Computed values

According to PET-OMAD-S (machine-learned potential), Sn$_{6}$Te$_{3}$Se$_{2}$ [#12] has a bulk modulus of 37 GPa.